{"formula": "β-Si3N4", "sg": "P63/m, hexagonal", "case": "Ta at an interstitial site, charge +2, spin 3/2, about S6 symmetry, nucleus: N with 3 Si at 1.72 to 1.74 Å, 3.28 Å from the atom with the most spin, mean of 6 alike", "xc": "r2SCAN on HSE06 geometries", "remark": "in a test radical the isotropic part was over 25% off the all-electron value", "isotropic ¹⁴N hyperfine coupling a [MHz]": 1.86, "axial ¹⁴N hyperfine coupling b (A∥ = a + 2b) [MHz]": 0.52}